DFT results

Within LDA, V$_4$Ni$_4$SnSi$_3$ (space group P-43m) (remark: doubtful: it includes the strain energy of another functional's geometry) is found to have a ΔE$_f$ of -0.26 eV atom⁻¹.

Within MACE-MPA-0 (machine-learned potential), Sn$_2$SSe (space group Pmmn) is found to have a ΔE$_f$ of -0.42 eV atom⁻¹.

Within PBE+D3(BJ), PdS$_2$ (space group P6$_3$/mmc) is found to have a ΔE$_f$ of 0.01 eV atom⁻¹. In experiments on PdS2 (Pbca), the formation enthalpy is -19.4 kcal/mol (298 K).

B2 RuZr (space group Pm-3m) was studied in PET-OMAD-S (machine-learned potential), where its ΔE$_f$ equals -0.65 eV atom⁻¹. When it is measured, the formation enthalpy is -150 kJ/mol (calorimetry).

Within LDA, Hf2V2N3 (space group R3m) (remark: doubtful: it includes the strain energy of another functional's geometry) is found to have a ΔE$_f$ of -1.56 eV atom⁻¹.

In$_2$GaAl$_3$N$_6$ (space group Cm) was studied in PET-MAD-S 1.6 (machine-learned potential), where its ΔE$_f$ equals -0.91 eV atom⁻¹.

WPI (space group P-6m2) was studied in LDA (remark: doubtful: it includes the strain energy of another functional's geometry), where its ΔE$_f$ equals 0.14 eV atom⁻¹.

Within PBE, RuNiSi2 (space group P21) (remark: doubtful: it includes the strain energy of another functional's geometry) is found to have a ΔE$_f$ of -0.58 eV atom⁻¹.

Within r2SCAN, W4SeTe7 (space group P3m1) (remark: doubtful: it includes the strain energy of another functional's geometry) is found to have a ΔE$_f$ of -0.13 eV atom⁻¹.

In$_2$GaP$_2$As (space group P3m1) was studied in PBE+D3(BJ), where its ΔE$_f$ equals -0.23 eV atom⁻¹.

Within MACE-MPA-0 (machine-learned potential), InLuO$_3$ (space group P3m1) is found to have a ΔE$_f$ of -2.68 eV atom⁻¹.

Within SevenNet-0 (machine-learned potential), MgCdZn$_2$O$_4$ (space group P3m1) is found to have a ΔE$_f$ of -1.63 eV atom⁻¹.

BeCd$_3$O$_4$ (space group P3m1) was studied in PBEsol, where its ΔE$_f$ equals -1.24 eV atom⁻¹.

Ga$_4$BiAs$_2$Sb (space group Pmm2) was studied in PBE (remark: doubtful: it includes the strain energy of another functional's geometry), where its ΔE$_f$ equals -0.17 eV atom⁻¹.

Within PBEsol, NbW$_3$ (space group Ama2) is found to have a ΔE$_f$ of 0.09 eV atom⁻¹.

Within LAK, rhombohedral perovskite BiAlO$_3$ (remark: doubtful: it includes the strain energy of another functional's geometry) is found to have a ΔE$_f$ of -2.31 eV atom⁻¹.

Within revPBE, NbP (space group F-43m) is found to have a ΔE$_f$ of -0.09 eV atom⁻¹.

FeBN$_2$ (space group P-6m2) was studied in PET-OMat-S (machine-learned potential) (remark: doubtful: it includes the strain energy of another functional's geometry), where its ΔE$_f$ equals 0.03 eV atom⁻¹.

Within PET-OMAD-S (machine-learned potential), La$_2$AgInSb$_4$ (space group P-4m2) (remark: doubtful: it relaxed to a cell whose proportions differ from the given one's by over 8%) is found to have a ΔE$_f$ of -0.64 eV atom⁻¹.

Within PBE, LiNbO3-type MnSnO$_3$ is found to have a ΔE$_f$ of -1.51 eV atom⁻¹.

Within SevenNet-l3i5 (machine-learned potential), AlB$_5$N$_6$ (space group P31m) is found to have a ΔE$_f$ of -1.11 eV atom⁻¹.

InAl2As2Sb (space group P3m1) was studied in r2SCAN, where its ΔE$_f$ equals -0.38 eV atom⁻¹.

Within PBE+D3(BJ), Bi$_2$Si$_3$O$_9$ (space group P6$_3$/m) is found to have a ΔE$_f$ of -2.32 eV atom⁻¹.

Ge$_2$SbInTe$_5$ (space group P3m1) was studied in rVV10, where its ΔE$_f$ equals -0.14 eV atom⁻¹.